DFT results

Mg6SiO8 (Fm-3m, cubic), neutral silicon-on-magnesium antisite defect (SiMg), 60-atom cell, from the pure elements by PBEsol -> formation energy 5.47 eV
CoMg13 (C2/m, monoclinic), neutral missing magnesium atom (VMg) (site 1 of 5), 28-atom cell, Mg-rich by PET-OMat-S (machine-learned potential) -> formation energy 0.61 eV
Ga7InAs2Sb6 (P1, triclinic), neutral missing antimony atom (VSb) (site 1 of 6), 32-atom cell, from the pure elements by LDA (remark: doubtful: it includes the strain energy of another functional's geometry) -> formation energy 3.07 eV
Ru2WNbO8 (Pmmm, orthorhombic), neutral missing ruthenium atom (VRu) (site 1 of 2), 36-atom cell, from the pure elements by PBEsol -> formation energy 0.46 eV
Fe4Rh4Ni5 (P-1), neutral Ni vacancy (next to 5 Fe, 4 Ni and 3 Rh), 26-atom cell, from the pure elements by r2SCAN -> formation energy 1.83 eV
MgHfNi4 (F-43m), neutral Hf-on-Mg antisite, 24-atom cell, from the pure elements by r2SCAN+rVV10 -> formation energy -0.51 eV
PrLi3Sb2 (P-3m1, trigonal), neutral missing lithium atom (VLi) (12-fold site), 36-atom cell, from the pure elements by HSE06 (remark: doubtful: it includes the strain energy of another functional's geometry) -> formation energy 1.61 eV
Ru2CoPtAl4 (Cmmm), neutral Ru-on-Pt antisite, 32-atom cell, from the pure elements by HSE06 (remark: doubtful: it includes the strain energy of another functional's geometry) -> formation energy 1.15 eV
CdAg2P2S6, neutral phosphorus-on-silver antisite defect (PAg) in a sheet, 33-atom cell, from the pure elements by HSE06 -> formation energy 2.73 eV
Y2GeCl2, neutral missing yttrium atom (VY) in a sheet, 45-atom cell, from the pure elements by vdW-DF3-opt1 (remark: doubtful: it includes the strain energy of another functional's geometry) -> formation energy 4.64 eV
K2FeO6I (Fm-3m), neutral Fe-on-I antisite, 40-atom cell, from the pure elements by r2SCAN (remark: not the ground state; doubtful) -> formation energy -0.29 eV
CrPO5 (Cc, monoclinic), neutral missing oxygen atom (VO) (site 2 of 5), 28-atom cell, from the pure elements by r2SCAN+rVV10 (remark: doubtful: it includes the strain energy of another functional's geometry) -> formation energy 2.89 eV